Computed values

- GaCu2Ni3 (Cmmm, orthorhombic), (100) slab, 11.0 Å film: BEEF-vdW electron work function 4.94 eV
- Pd9HfMg2 (P4/mmm, tetragonal): r2SCAN+SOC electronic DOS in a window of about ±0.4 eV centered on the Fermi energy 0.746 states/eV per atom
- Zn2LaAs2, (10-11) slab, about 10 Å thick (on the ordered crystal's own axes): HLE17 electron work function 4.00 eV
- WSO2 (P4/mmm, tetragonal): vdW-DF-C09 G_Hill 90.11 GPa, E_VRH 231.8 GPa, Poisson's ratio (Hill) 0.286, polycrystalline longitudinal sound velocity 7.056 km s⁻¹, vt (polycrystal) 3.862 km s⁻¹, Debye characteristic temperature from elastic data 498.3 K
- BiSBr (P21/m, monoclinic), 2D sheet, 1 layer: r2SCAN+D3(BJ) VBM depth below vacuum 6.78 eV
- Bi2Rh2Y (Pmmn, orthorhombic), (010) slab, 4.7 Å film: r²SCAN surface energy per unit area 0.73 J m-2
- Sn2Zr4CN (P-3m1, trigonal): r²SCAN volume 17.7 Å^3/atom
- In2SrP2 (R-3m, rhombohedral), (11-20) slab, 4.1 Å film: r²SCAN surface energy per unit area 0.65 J m-2
- Ni5Pt6Si (Cmmm, orthorhombic): r²SCAN net spin moment 0.46 Bohr magnetons per atom
- W2Si (I4/mcm, tetragonal), point defect Ga_Si, 1 in 8: GGA-PBEsol substitutional energy 1.31 eV
- Nb4Ta3C2N5 (P3m1, trigonal), point defect Si_C (site 1 of 2), 25% Si: HSE06 electronic DOS in a window of about ±0.4 eV centered on the Fermi energy 0.278 states/eV per atom
- FrAuSe (Cmcm), neutral Au interstitial, 24-atom cell, from the pure elements: HSE06 (remark: doubtful: it includes the strain energy of another functional's geometry) defect formation enthalpy ΔHf 1.88 eV